{"formula": "MnCrY2O6", "sg": "P2_1/c", "case": "(010)-oriented surface, thickness t = 8.5 Å", "xc": "DFT (PBEsol)", "remark": "not the ground state", "surface energy [J m⁻²]": 1.23}